Q: What does GGA-PBEsol give for the (112̄0) surface of hexagonal CoCu (P6̄m2) (3.7 Å film)?
A: The net magnetic moment μ is 0.9 μ_B/atom.

Q: What does r²SCAN give for hexagonal FeCo₇ (P6̄m2)?
A: The net magnetic moment μ is 1.9 μ_B/atom.

Q: What does GGA-PBE give for orthorhombic Mn₂AsPO₈ (Amm2)?
A: The net magnetic moment μ is 0.7 μ_B/atom.

Task: estimate the GGA-PBEsol result for corundum V₂O₃.
Answer: net magnetic moment μ 0.4 μ_B/atom

Q: What does GGA-PBE give for rhombohedral Mn₂ZrSnO₆ (R3) (remark: not the ground state)?
A: The net magnetic moment μ is 1.0 μ_B/atom.

Task: estimate the LAK result for MnBi2Te4 (R-3m).
Answer: net magnetic moment μ 0.7 μ_B/atom

Q: What does GGA-PBEsol give for a (001) surface slab of NiCu₆ (about 8 Å thick ({311} on the underlying cubic axes), with Ru for the outermost Cu)?
A: The net magnetic moment μ is 0.2 μ_B/atom.

Q: What does r²SCAN give for the (100) surface of tetragonal TiVO₄ (P4̄2₁m) (9.1 Å film)?
A: The net magnetic moment μ is 0.2 μ_B/atom.

Q: What does GGA-PBEsol give for the (001) surface of CrB (Cmcm) (8.7 Å film)?
A: The net magnetic moment μ is 0.2 μ_B/atom.

Q: What does optB86b-vdW give for the (010) surface of orthorhombic Ti₂CrN₃ (Immm) (8.3 Å film)?
A: The net magnetic moment μ is 0.4 μ_B/atom.

Q: What does optB88-vdW give for a (0001) surface slab of Fe (about 10 Å thick, with Ru for the outermost Fe)?
A: The net magnetic moment μ is 0.1 μ_B/atom.

Task: estimate the r²SCAN result for the (010) surface of orthorhombic MnCoP (Pnma) (5.1 Å film).
Answer: net magnetic moment μ 1.4 μ_B/atom

Task: estimate the GGA-PBE result for rhombohedral V₃MoO₆ (R3) (remark: doubtful).
Answer: net magnetic moment μ 0.3 μ_B/atom

Task: estimate the GGA-PBEsol result for the (110) surface of tetragonal CrZrN₂ (P4/mmm) (8.8 Å film).
Answer: net magnetic moment μ 0.7 μ_B/atom

Task: estimate the WC result for the (10-10) surface of MnBi (P63/mmc) (3.7 Å film).
Answer: net magnetic moment μ 1.8 μ_B/atom

Q: What does GGA-PBEsol give for the (110) surface of orthorhombic Fe₂PtNi (Pmmm) (6.3 Å film)?
A: The net magnetic moment μ is 1.7 μ_B/atom.

Q: What does r²SCAN give for a (0001) film of Ni (about 8 Å thick, with Pd for the outermost Ni)?
A: The net magnetic moment μ is 0.4 μ_B/atom.

Task: estimate the LDA (VWN) result for a (111) film of Co (about 14 Å thick, with Rh for the outermost Co).
Answer: net magnetic moment μ 1.3 μ_B/atom

Task: estimate the LDA result for the (110) surface of orthorhombic Fe₂Ni (Cmme) (3.5 Å film).
Answer: net magnetic moment μ 2.0 μ_B/atom

Task: estimate the rSCAN result for cubic GeFe₂O₄ (Fd3̄m).
Answer: net magnetic moment μ 1.1 μ_B/atom

Task: estimate the GGA-PBEsol result for Co2AgCu2 (C2/m).
Answer: net magnetic moment μ 0.7 μ_B/atom

Task: estimate the GGA-PBEsol result for the (101̄0) surface of trigonal PtCrSb₂ (P3̄m1) (7.1 Å film).
Answer: net magnetic moment μ 0.8 μ_B/atom

Q: What does LDA give for the (101̄0) surface of rhombohedral CoAg (R3̄m) (5.5 Å film)?
A: The net magnetic moment μ is 0.9 μ_B/atom.

Task: estimate the GGA-PBEsol result for the (110) surface of tetragonal FeCo₂Ni₃ (P4mm) (6.9 Å film).
Answer: net magnetic moment μ 1.4 μ_B/atom